SnICl [Pmn21] by r²SCAN+rVV10 → D_calc 4.91 g/cm^3, energy above the convex hull of competing phases 31 meV atom⁻¹, cohesive energy (E_coh) 2.94 eV per atom
AlGeTe [R-3m] by r²SCAN+rVV10 → mean atomic volume 28.1 Å³/atom
tetragonal LaOCl [P4/nmm] by HSE06 → calculated lowest direct bandgap 5.65 eV
Mn2SiO4 [Cmcm, #63] by r²SCAN → formation energy per atom -2.39 eV per atom; vs observed: Mn2SiO4 (tephroite, Pnma): formation enthalpy = -1678.5 kJ/mol, or -2.4852 eV/atom (298 K)
Gd4PdO7 [C2/m, #12] by r²SCAN → formation energy per atom -3.16 eV per atom
MnCoB [Pnma, #62] by r²SCAN → magnetic moment per atom 1.51 μB/atom
ZrBe4C3 [R-3m] by PBE → magnetic moment per atom 0.00 μB/atom
Li2FeScO4 [Imma, #74] by r²SCAN+U → formation energy per atom -2.59 eV per atom
NaMnSi2O6 [C2/c] by r²SCAN+U+rVV10 → magnetic moment per atom 0.40 μB/atom
LiGaRh4O8 [F-43m, #216] by r²SCAN → average deinsertion voltage V_av (100% of Li removed) 3.99 V
Cs3NiO2(O2)2 [Imma, #74] by r²SCAN+U → calculated VBM–CBM gap 0.39 eV
As2Se2S [Cmc2_1, #36] by optB88-vdW → mean atomic volume 26.9 Å³/atom